LDA gives neutral antisite Te on the Se sublattice (site 2 of 2) in Pt₃SSe₄Te in P3 (supercell of 27 atoms) a DOS near EF (about ±0.4 eV) of 0.281 states/eV per atom.
N12 predicts that neutral antisite Ta on the Ti sublattice in O₉Sr₃TaTi₂ in P-3m1 (supercell of 45 atoms) has a DOS near EF (about ±0.4 eV) of 0.222 states/eV per atom.
SG4 gives In on the Mg site (next to 2 Ga, 8 Mg and 2 Zn) in GaMg₆Zn in Fmmm (1/24 substitution) a DOS near EF (about ±0.4 eV) of 0.391 states/eV per atom.
PBEsol gives Pt substituting for Ni in NiAgAl2 in P4/mmm (1 in 8) a DOS near EF (about ±0.4 eV) of 0.276 states/eV per atom.
r2SCAN gives Mo₉W in P4/mmm a DOS near EF (about ±0.4 eV) of 0.587 states/eV per atom.
optPBE-vdW predicts that AlMg₃ in Fmmm has a DOS near EF (about ±0.4 eV) of 0.411 states/eV per atom.
HSE06 gives AuIn₂Yb in Cmcm a DOS near EF (about ±0.4 eV) of 0.263 states/eV per atom.
r2SCAN predicts that Ag₉AuPt₁₇ in I4mm has a DOS near EF (about ±0.4 eV) of 0.930 states/eV per atom.
rev-vdW-DF2 gives W on the Mo site in MoRh₄ in C2/m (1/6 substitution) a DOS near EF (about ±0.4 eV) of 1.126 states/eV per atom.
PBEsol predicts that Nb on the Ta site (site 1 of 2) in AlB₁₀Ta₄ in P6/mmm (doped with 25% niobium) has a DOS near EF (about ±0.4 eV) of 0.257 states/eV per atom.
HSE12s gives Zn on the Ga site in GaRhV₂ in I4/mmm (1/8 substitution) a DOS near EF (about ±0.4 eV) of 0.382 states/eV per atom.
TM gives AlCCr₂ in R-3m a DOS near EF (about ±0.4 eV) of 0.770 states/eV per atom, an electron spin polarization in an energy window around EF of -21.54 % and a largest single-site spin moment (m_max) of 0.757 Bohr magnetons.
HSE06 gives Cu₄ZnZr in F-43m a DOS near EF (about ±0.4 eV) of 0.265 states/eV per atom.
HISS predicts that Ca₂Cu₉Sr in C2/m has a DOS near EF (about ±0.4 eV) of 0.312 states/eV per atom.
HSE12s predicts that a neutral Ni-on-Fe antisite in FePt3Ni2 in Cmmm (36-atom cell) (remark: doubtful: the cells may be in different spin or electronic states, so their differences needn't come from the stated change) has a DOS near EF (about ±0.4 eV) of 0.255 states/eV per atom, an electron spin polarization in an energy window around EF of -24.53 %, a cell spin magnetic moment of 42.92 Bohr magnetons and a largest single-site spin moment (m_max) of 3.861 Bohr magnetons.
PBEsol gives B on the C site (site 1 of 3) in C₆Ti₅Zr in P-3m1 (1/24 substitution) a DOS near EF (about ±0.4 eV) of 0.173 states/eV per atom.
LDA gives Ga substituting for Si (site 2 of 5) in Sn2Si5C6Ge in Cm (20% Ga) a DOS near EF (about ±0.4 eV) of 0.160 states/eV per atom.
HSE06 predicts that Ge substituting for Sb in Ba6PtSb2 in P31m (1 in 6) has a DOS near EF (about ±0.4 eV) of 0.680 states/eV per atom.
HSE06 predicts that K on the Sr site in Cu₂O₃Sr in Cmmm (1/9 substitution) has a DOS near EF (about ±0.4 eV) of 0.222 states/eV per atom.
r2SCAN predicts that Y on the Sr site in BaNbO₆SrTi in F-43m (1/4 substitution) (remark: doubtful: the k-mesh, or the interpolation on it, may be too coarse) has a DOS near EF (about ±0.4 eV) of 0.243 states/eV per atom.
PBEsol predicts that Y2AuZn3Ga4 in C222 has a DOS near EF (about ±0.4 eV) of 0.317 states/eV per atom.
r2SCAN predicts that Ba₇Bi₂LaSe₄ in P1 (distant dopant pair) has a DOS near EF (about ±0.4 eV) of 0.699 states/eV per atom and a pair association energy (negative favors association) of -0.106 eV.
r2SCAN gives Fe on the Ir site in Ir₃Ti₂Zr₃ in P6₃/mcm (doped with 16.7% iron) a DOS near EF (about ±0.4 eV) of 0.946 states/eV per atom.
LDA predicts that TiNi9Sb2 in P4/mmm has a DOS near EF (about ±0.4 eV) of 0.661 states/eV per atom.
SCAN predicts that Fe on the W site in NbW₄Zr in F-43m (1/16 substitution) has a DOS near EF (about ±0.4 eV) of 0.680 states/eV per atom.
r2SCAN gives a neutral Ni vacancy (site 1 of 4) in FeNi9Zn2 in P4/mmm (48-atom cell) a DOS near EF (about ±0.4 eV) of 0.748 states/eV per atom, an electron spin polarization in an energy window around EF of -52.57 %, a cell spin magnetic moment of 30.47 Bohr magnetons and a largest single-site spin moment (m_max) of 3.178 Bohr magnetons.
r2SCAN gives Hf₂MnRh in P4/mmm a DOS near EF (about ±0.4 eV) of 0.347 states/eV per atom.
r2SCAN predicts that GaHfRh₂ in I4/mmm has a DOS near EF (about ±0.4 eV) of 0.271 states/eV per atom.
HISS gives Mo₂Nb₅Ti₅ in C2/m a DOS near EF (about ±0.4 eV) of 0.950 states/eV per atom.
SOGGA predicts that neutral interstitial C in Ta₃W₁₃ in Amm2 (supercell of 32 atoms) has a DOS near EF (about ±0.4 eV) of 0.417 states/eV per atom.
BEEF-vdW gives GeIrPt in F-43m a DOS near EF (about ±0.4 eV) of 0.367 states/eV per atom.
PBEsol gives Au₄MgSi₃Sr₂ in P-4m2 a DOS near EF (about ±0.4 eV) of 0.385 states/eV per atom.